With r²SCAN, we obtain for a neutral vacancy on the phosphorus sublattice (5-fold site) in Sr₂ScPd₇P₃ (I-4m2) (supercell of 26 atoms) an average nearest-neighbor outward relaxation at the defect site of 0.065 Å and a largest atomic shift in the host crystal of 0.383 Å. Calculations on a neutral yttrium-on-platinum antisite (next to 8 Pt and 4 Y) in YCrPt₆ (P4/mmm) (32-atom cell, chemical potentials of the pure elements) with MACE-MPA-0 (machine-learned potential) yield a defect formation enthalpy ΔHf of 0.87 eV. Calculations on Co substituting for Pt in Mg5Rh2Pt (Pbam) (1 in 4) with vdW-DF-cx yield a DOS within ~0.4 eV of EF of 0.428 states/eV per atom. With DD-RSH-CAM, we obtain for a neutral vacancy on the tellurium sublattice in ordered PbS₀.₇₅Te₀.₂₅ (Amm2) (supercell of 32 atoms) a calculated HOMO-LUMO energy gap ΔEHL of 0.147 eV. With HSE, we obtain for a substitutional silver impurity at the gold site in MgYAuCu (F-43m) (site fraction 1/8) a substitutional energy of 1.06 eV. With r²SCAN, we obtain for a neutral vacancy on the indium sublattice in Y₅InAl₂ (Fmmm) (supercell of 32 atoms) a DOS within ~0.4 eV of EF of 0.971 states/eV per atom. With GGA-PBEsol, we obtain for YbNi₂B₂C (I4/mmm) a DOS within ~0.2 eV of EF of 0.764 states/eV per atom. Calculations on the (11-20) surface plane of SrPtSb (P-6m2) (6.8 Å thick) with r²SCAN yield an E_surf of 0.97 J/m^2. Calculations on a neutral Pb-on-Cd antisite in Pb2CdSe3 (P-3m1) (24-atom cell, from the pure elements) with GGA-PBEsol yield a defect formation enthalpy ΔHf of 0.01 eV. With HSE, we obtain for the (100) surface of B5P2AsSb2 (C2) (7.7 Å film) (remark: doubtful: it includes the strain energy of another functional's geometry) an E_surf of 1.92 J/m^2. Calculations on a neutral S vacancy in NaFeS2O8 (C2/m) (36-atom cell, from the pure elements) with DFT-LDA (remark: not the ground state; doubtful: it includes the strain energy of another functional's geometry) yield a defect formation enthalpy ΔHf of 7.86 eV. Calculations on Zr substituting for Nb in CsNbCl6 (R-3m) (1 in 4) with r²SCAN yield a cell spin magnetic moment of 1 μ_B and a largest single-site spin moment (m_max) of 0.109 μ_B. Calculations on NbPt2S3Te3 (Cm) with HLE17 yield a calculated VBM–CBM gap of 0.00 eV. With r²SCAN, we obtain for Ni5Pd3B4 (Cm) a volumetric mass density of 8.640 g/cm3, an average distance from each atom to its closest neighbor of 2.056 Å, a cell length a of 7.930 Å, a b of 6.315 Å, a lattice constant c of 6.186 Å and a lattice parameter β (conventional cell) of 125.5 deg. Calculations on a neutral Rb interstitial in RbTe (P-62m) (36-atom cell) with GGA-PBEsol (remark: doubtful) yield a cell spin magnetic moment of 0.000 μ_B and a largest single-site spin moment (m_max) of 0.000 μ_B. With MS2, we obtain for a neutral magnesium-on-silicon antisite (site 1 of 2) in Mg₂Si (P-62m) (Mg-rich environment, 54 atoms per supercell) (remark: doubtful: it includes the strain energy of another functional's geometry) a defect formation enthalpy ΔHf of 1.88 eV. Calculations on Y₄Ir₃Au (P4/mmm) with HISS yield a DOS within ~0.4 eV of EF of 0.326 states/eV per atom, an isotropic shear modulus μ (Hill approximation) of 63.93 GPa, a Young's modulus E in the Hill approximation of 164.3 GPa, a C11 of 219.1 GPa, a C12 of 69.33 GPa and a C13 of 88.01 GPa. With HSE, we obtain for a substitutional cadmium impurity at the niobium site (8-fold site) in Nb₅Si₃ (P6₃/mcm) (site fraction 1/20) a substitutional energy of 3.06 eV. Calculations on a substitutional carbon impurity at the phosphorus site in SrPd₃P (Pm) (site fraction 1/6) with GGA-PBEsol yield a substitutional energy of 3.14 eV. With PET-OMat-S (machine-learned potential), we obtain for BaAu₂SnSe₃S (P1) a mixing energy relative to BaAu₂SnS₄ and BaAu₂SnSe₄ in the I222 structure of 2.996 meV/atom. With GGA-PBEsol, we obtain for a substitutional palladium impurity at the platinum site in Y₄Rh₃Pt (P4/mmm) (site fraction 1/4) a DOS within ~0.4 eV of EF of 0.493 states/eV per atom. With HSE, we obtain for NiAuSn₆ (R-3) (remark: doubtful: it includes the strain energy of another functional's geometry) an E_form of -0.01 eV per atom. With r²SCAN, we obtain for the (10-10) surface of VCu2 (P6/mmm) (10.7 Å film) a work function of 5.15 eV. With MACE-MPA-0 (machine-learned potential), we obtain for the (100) surface plane of NpOS (P4/nmm) (3.7 Å thick) an E_surf of 0.38 J/m^2. Calculations on a substitutional hafnium impurity at the niobium site (next to 1 As and 5 P) in ordered NbAs₀.₅P₀.₅ (Pc) (site fraction 1/16) with GGA-PBEsol (remark: doubtful) yield a substitutional energy of -0.11 eV. Calculations on BeAg₂Cl₄ (I-42m) with M06-SX (remark: doubtful: it relaxed to a cell whose proportions differ from the given one's by over 8%) yield a V/N of 25.0 Å3/atom. With r²SCAN-L, we obtain for Ni₂HfGe₂ (P4/nmm) a calculated VBM–CBM gap of 0.00 eV. Calculations on SrPdP (P2₁3) with PET-OMat-S (machine-learned potential) yield a V/N of 22.5 Å3/atom. Calculations on InGaAlAs₃ (P3m1) with GGA-PBEsol yield an E_form of -0.29 eV per atom. With r²SCAN, we obtain for Cl substituting for S in Nb5S4 (I4/m) (1 in 12) a cell length a of 9.691 Å, a lattice constant c of 3.320 Å, a ⟨d⟩ from the doped site to its 6 NNs of 2.898 Å and a relative change in mean atomic volume of 0.165 %. With MACE-MPA-0+D3(BJ) (machine-learned potential), we obtain for CdInGaGeN₄ (I-4) a B0 of 151 GPa. With GGA-PBEsol, we obtain for the (010) surface plane of AlSb (Cm) (4.8 Å thick) (remark: doubtful) a DOS within ~0.2 eV of EF of 0.345 states/eV per atom.